DFT results

r²SCAN+rVV10 run on Bi2TeS2 in R3m finished: m_e* (DOS) = 0.32 m_0, CB effective density of states at 300 K = 4.5e+18 cm^-3, energy separation to the next conduction band = 0.88 eV, m_h* = 0.72 m_0, hole density-of-states effective mass = 1.2 m_0, effective density of states at the valence band edge at 300 K = 3.4e+19 cm^-3